| Compound | System | Theory | Wiberg bond index of the Sn–O bond to the leaving group |
|---|---|---|---|
| second transition state in the aqueous cleavage of the Sn-O bond of Sn(OH)3-OIn(OH)2(H2O) (a cluster model of an oxide of In, Ga, Zn or Sn, such as IGZO or ITO) by HF2⁻ | 3 further explicit waters, etchant at 1 mol/L, a path on which the metal first binds the new group; at this point: Sn-F forms | ωB97M-V/SMD//B3LYP-D4 | 0.51 |